Simulation summary

Calculations on polar orthorhombic (Pca21) ZrO2 with Ce on 6.25% of the cation sites (clamped to the polar phase's (001) plane at -3% biaxial strain, in its own lowest orientation, one quasi-random Zr30Ce2O64 cell) with HSE06 on r2SCAN+rVV10 geometries (remark: not checked against measurements) yield an energy relative to the polar Pca21 film of -57.0 meV per formula unit. Calculations on the SiF3 adsorbate on the Co/Si-terminated CoSi(100) facet with rev-vdW-DF2 yield a shortest bond from adsorbate Si to surface Co of 2.22 Å and a longest F-Si bond length within the adsorbate of 1.62 Å.